Within SevenNet-l3i5 (machine-learned potential), TiNbC [R3m] is found to have an average volume per atom of 13.8 Å³ per atom.
The (110) facet of NbW$_{2}$Mo [#216] (slab thickness = 4.5 Å) was studied in WC, where its electron work function equals 4.21 eV.
Within hybrid DFT (HSE06), the (10-11) surface of Ag2Cu2In [R-3m] (5.0 Å film) (remark: doubtful: it includes the strain energy of another functional's geometry) is found to have a specific surface energy of 0.64 J m⁻².
Within rev-vdW-DF2, a neutral C-site vacancy (next to 3 Mo and 3 W) in ordered W$_{0.75}$Mo$_{0.25}$C [#187] (32-atom simulation cell, with respect to the elemental phases) (remark: doubtful: it includes the strain energy of another functional's geometry) is found to have a ΔE$_{f}$ of 2.78 eV.
A Cu atom occupying an Au lattice site in Pd$_{2}$AuSe$_{3}$ [#164] (1 out of 6) was studied in r²SCAN+SOC (remark: doubtful: it includes the strain energy of another functional's geometry), where its ΔE$_{sub}$ equals 0.24 eV.
Within DFT (r2SCAN), LuPt$_{2}$Si$_{2}$ [#129] is found to have a unit-cell parameter a of 4.102 angstrom and a c lattice constant of 9.953 angstrom.
An I atom occupying a Br lattice site in Cs$_{2}$SnBr$_{2}$Cl$_{4}$ [#139] (1 out of 8) was studied in DFT (r2SCAN), where its ΔE$_{sub}$ equals 0.60 eV.
The (110) facet of La$_{2}$PtN$_{2}$ [#139] (slab thickness = 10.5 Å) was studied in hybrid DFT (HSE06) (remark: doubtful: it includes the strain energy of another functional's geometry), where its specific surface energy equals 0.75 J m⁻².
SrMgPdSi$_{2}$ [#119] was studied in SevenNet-0 (machine-learned potential), where its minimum optical phonon frequency ω$_{min}$ at the Γ point (imaginary modes negative) equals 71.24 cm-1.
Ni substituting for Cu in WPt6Cu [P4/mmm] (1 in 4) was studied in DFT (r2SCAN), where its unit-cell parameter a equals 3.929 angstrom, its c lattice constant equals 7.693 angstrom, its mean dopant-site bond length (CN = 12) equals 2.761 angstrom and its change in average atomic volume equals 0.034 %.
Within r²SCAN+rVV10, the (11-20) surface of Hf2NiCu3Al2 [P3m1] (8.3 Å film) is found to have a mean density of states in a window of roughly ±0.2 eV centred on E$_{F}$ of 0.669 states/eV per atom.
A Na atom occupying a Mg lattice site in MgVO$_{3}$ [#63] (1 out of 6) was studied in mBEEF, where its calculated maximum bandgap in the neighbourhood of the Fermi energy equals 1.892 eV and its calculated occupied-unoccupied gap equals 0.000 eV.
The (100) facet of FeRhPd [#129] (slab thickness = 5.4 Å) was studied in hybrid DFT (HSE06) (remark: doubtful: the cells may differ in a second way, such as a distortion that only some of them made, so their differences needn't come from the stated change), where its electron work function equals 4.33 eV.
In substituting for Ge in Bi4Ge3O12 [I-43d] (1 in 6) was studied in HISS, where its calculated maximum bandgap in the neighbourhood of the Fermi energy equals 4.990 eV, its calculated occupied-unoccupied gap equals 0.000 eV, its total magnetic moment per cell equals 1 μB and its maximum spin magnetic moment on a single atom equals 0.073 μB. When undoped Bi4Ge3O12 (eulytite, I-43d) is measured, the band gap is 4.1 eV (298 K, approximate).
Within DFT (PBEsol), RhNi$_{3}$Se$_{8}$ [#164] is found to have a mean density of states in a window of roughly ±0.4 eV centred on E$_{F}$ of 0.448 states/eV per atom.
Within DFT (LDA), the (100) facet of Cu$_{5}$Zn$_{2}$Al [#139] (slab thickness = 3.7 Å) (remark: doubtful) is found to have a mean density of states in a window of roughly ±0.2 eV centred on E$_{F}$ of 0.298 states/eV per atom.